DFT results

magnesium zinc phosphide (Mg₂ZnP₂) in P3m1
functional: G0W0 with the Wannier-Mott model (from r2SCAN)
remark: with the binding by the Wannier-Mott model
lowest direct exciton energy (G0W0+BSE): 2.36 eV

Fe₅O₈Si in R3m
functional: r2SCAN+U
ρ_calc: 4.97 g/cm3
ΔE vs. competing phases: 35 meV atom⁻¹

Zn₂TiO₄ (dizinc titanate) in P4₃22
functional: hybrid DFT (HSE06)
calculated minimum direct energy gap: 4.16 eV
experiment: Zn2TiO4 (cubic inverse spinel, Fd-3m): optical gap 3.44 eV (direct Tauc plot, phase assigned within multiphase powder, diffuse reflectance Tauc plot)

Si2SeS in P21/m
functional: r2SCAN+rVV10
ρ_calc: 3.41 g/cm3
ΔE vs. competing phases: 259 meV atom⁻¹
atomisation energy per atom: 4.07 eV per atom
electronic DOS g(E_F): 0.04 per eV per atom

iridium germanide (IrGe₂) in Fm-3m, (1 1 1) surface
functional: DFT (r2SCAN)
surface energy per unit area: 0.84 J m⁻²

Na2MnGeS4 in I-4, (101) surface
functional: DFT (r2SCAN)
remark: perhaps lowered by a distortion
surface energy per unit area: 0.45 J m⁻²

AsTeTi in Immm, (0 1 0) surface
functional: r2SCAN+rVV10
surface energy per unit area: 0.73 J m⁻²

BaS₄SiSr in P2₁/m
functional: hybrid DFT (HSE06)
calculated VBM–CBM gap: 3.96 eV

ZrNi3P2 in C2/m, double counting: fixed, bands: r2scan, kelvin: 600
functional: r2SCAN+DMFT at 600 K with a fixed double counting, paramagnetic
gap in the paramagnetic DMFT spectral function: 0.0 eV
DMFT mass enhancement: 1.17

S₄SiSr₂ in P2₁/m
functional: DFT (r2SCAN)
ρ_calc: 3.19 g/cm3
ΔE vs. competing phases: -61 meV atom⁻¹
atomisation energy per atom: 4.69 eV per atom
experiment: density 3.23 g/cm³ (monoclinic, X-ray density)

gamma-lithium nitridoborate
functional: AFQMC on cohesion (with the RPA's size correction)
cohesive energy from auxiliary-field quantum Monte Carlo: 4.405 eV per atom
correlation share of E_coh: 36 %

scandium rhodium carbide (Sc₃RhC₄) in C2/m
functional: the RPA on formation and cohesion (on r2SCAN's orbitals)
formation energy in the random phase approximation: -0.60 eV per atom
RPA atomization energy per atom: 6.33 eV per atom